PBE+D3(BJ) predicts that a sheet of Mo3S4Se2 (Cm) (1 layer) has a theoretical E_g (direct) of 1.706 eV.